Computed values

1. Pd$_{8}$AlGe$_{2}$ in C2/m, No. 12: r²SCAN nearest neighbours (Pd–Ge) 2.44 Å, nearest neighbours (Pd–Al) 2.54 Å
2. Zr$_{5}$Te in C2/m, No. 12: r²SCAN nearest neighbours (Zr–Zr) 3.05 Å, nearest neighbours (Zr–Te) 3.10 Å
3. Fe$_{3}$GaN in Cmcm, No. 63: r²SCAN nearest neighbours (Fe–N) 1.96 Å, nearest neighbours (Fe–Ga) 2.43 Å
4. TlAgNpCl$_{6}$ in P$\bar{3}$1c, No. 163: r2SCAN+rVV10 nearest neighbours (Np–Cl) 2.62 Å, nearest neighbours (Ag–Cl) 2.73 Å, nearest neighbours (Tl–Cl) 3.12 Å
5. Sc2BrCl2 in C2/m: r2SCAN+rVV10 nearest neighbours (Sc–Cl) 2.50 Å, nearest neighbours (Sc–Br) 2.65 Å
6. ordered Ba₀.₅Ca₀.₅InSn in P3̄m1: r²SCAN nearest neighbours (In–Sn) 2.87 Å, nearest neighbours (Ca–Sn) 3.34 Å, nearest neighbours (Ba–In) 3.55 Å
7. LaPd$_{6}$Si$_{4}$ in P$\bar{6}$m2, No. 187: r²SCAN nearest neighbours (Pd–Si) 2.45 Å, nearest neighbours (La–Pd) 3.16 Å
8. Sr2MgAu2 in P4/mbm: r²SCAN nearest neighbours (Au–Au) 2.99 Å, nearest neighbours (Mg–Au) 3.13 Å, nearest neighbours (Sr–Au) 3.14 Å
9. Y$_{2}$Ni$_{3}$Ga$_{5}$ in Ibam, No. 72: r²SCAN nearest neighbours (Ni–Ga) 2.39 Å, nearest neighbours (Y–Ga) 2.99 Å
10. La$_{3}$Rh$_{7}$Ir$_{2}$ in R$\bar{3}$m, No. 166: r²SCAN nearest neighbours (Rh–Ir) 2.61 Å, nearest neighbours (Rh–Rh) 2.64 Å, nearest neighbours (La–Ir) 3.08 Å, nearest neighbours (La–Rh) 3.08 Å
11. CoIn$_{2}$TeO$_{8}$ in Cmmm, No. 65: r2SCAN+U nearest neighbours (Co–O) 1.80 Å, nearest neighbours (Te–O) 1.90 Å, nearest neighbours (In–O) 2.10 Å
12. Cs$_{2}$RbTl$_{3}$Cl$_{6}$ in C2/m, No. 12: r2SCAN+rVV10 nearest neighbours (Tl–Cl) 3.13 Å, nearest neighbours (Rb–Cl) 3.24 Å, nearest neighbours (Cs–Cl) 3.39 Å